hybrid DFT (HSE06) predicts that Ge3Si3C2 in R3m has a formation energy of 0.48 eV/atom. DFT (r2SCAN) gives Pb5C3Ge2 in I-4m2 a formation energy of 1.02 eV/atom. DFT (PBEsol) predicts that K2Cd2SSe2 in C2/m has a lowest optical phonon at the zone centre (negative if imaginary) of 28.55 cm⁻¹, a mean electronic relative permittivity of 5.337 and a long-wavelength refractive index (mean over directions) of 2.310. hybrid DFT (HSE06) gives Cd3Hg2S5 in R3m a lattice constant a of 4.174 Å, a lattice constant c of 51.07 Å, a density of 5.812 g/cm³, a mean distance to the nearest neighbour of 2.554 Å, a shortest distance from Hg to its first shell of neighbours of 2.560 Å and a longest distance from Hg to its first shell of neighbours of 2.564 Å. DFT-LDA predicts that Ta4CoCuAl4 in Amm2 has a net magnetic moment of 0.01 μB/atom. DFT (PBEsol) gives Au2Cu2TiS4 in I-42m a volume of 18.7 Å³/atom. DFT (PBEsol) gives SrLiCu2 in R-3m a calculated band gap of 0.00 eV. PET-OMAD-S (machine-learned potential) predicts that TiMo7 in Cmmm has a bulk modulus of 238 GPa.